{"formula": "SnLaKF6", "sg": "P3, #143", "xc": "PET-MAD-S 1.6 (machine-learned potential)", "remark": "without LO-TO splitting", "highest zone-center phonon [cm-1]": 391}
{"formula": "RhAs2", "sg": "P21/c", "xc": "DFT (PBEsol)", "remark": "without LO-TO splitting", "highest zone-center phonon [cm-1]": 299}
{"formula": "YAgTe2", "sg": "P2/m", "xc": "r2SCAN meta-GGA", "remark": "without LO-TO splitting", "highest zone-center phonon [cm-1]": 177}
{"formula": "Cr2Pt3", "sg": "I4/mmm", "case": "on the lattice of V2Pt3", "xc": "DFT (PBEsol)", "remark": "without LO-TO splitting", "highest zone-center phonon [cm-1]": 282}
{"formula": "CuMo2Ti", "sg": "F-43m, #216", "xc": "MACE-MPA-0 (machine-learned potential)", "remark": "without LO-TO splitting", "highest zone-center phonon [cm-1]": 229}
{"formula": "TiNb2Mn3", "sg": "P4/mmm", "case": "+1% uniaxial strain along [100], other dimensions held", "xc": "r2SCAN meta-GGA", "remark": "without LO-TO splitting", "highest zone-center phonon [cm-1]": 301}
{"formula": "LaAgOS", "sg": "P4/nmm", "xc": "DFT (PBEsol)", "remark": "without LO-TO splitting", "highest zone-center phonon [cm-1]": 453}
{"formula": "Al4CoRu2", "sg": "R-3m, #166", "case": "uniaxial [11-20] strain of +2%", "xc": "r2SCAN meta-GGA", "remark": "without LO-TO splitting", "highest zone-center phonon [cm-1]": 356}
{"formula": "MgCd2Se2Te", "sg": "P3m1, #156", "xc": "DFT (PBEsol)", "remark": "without LO-TO splitting", "highest zone-center phonon [cm-1]": 301}
{"formula": "La2AgAuIn2Ga4", "sg": "C2", "case": "-1.6% biaxial strain in the (001) plane", "xc": "r2SCAN meta-GGA", "remark": "without LO-TO splitting", "highest zone-center phonon [cm-1]": 232}
{"formula": "Sc2SnSe", "sg": "R-3m", "case": "on the lattice of Sc2GeSe", "xc": "r2SCAN meta-GGA", "remark": "without LO-TO splitting", "highest zone-center phonon [cm-1]": 277}
{"formula": "Ba2LaO3F", "sg": "P4/nmm", "xc": "DFT (PBEsol)", "remark": "without LO-TO splitting", "highest zone-center phonon [cm-1]": 555}
{"formula": "ScBr2I", "sg": "C2/m, #12", "case": "P = 2 GPa", "xc": "r²SCAN+D3(BJ)", "remark": "without LO-TO splitting", "highest zone-center phonon [cm-1]": 281}
{"formula": "SnIn", "sg": "P4/mmm, #123", "case": "P = 1 GPa", "xc": "optB88-vdW", "remark": "without LO-TO splitting", "highest zone-center phonon [cm-1]": 85}
{"formula": "Ba3Sc2Cu2O5Se2", "sg": "I4/mmm", "case": "on the lattice of Ba3Sc2Cu2O5S2", "xc": "HSE06 hybrid DFT", "remark": "without LO-TO splitting", "highest zone-center phonon [cm-1]": 743}
{"formula": "HgNa2Cs2P2", "sg": "R-3m, #166", "xc": "r2SCAN meta-GGA", "remark": "without LO-TO splitting", "highest zone-center phonon [cm-1]": 337}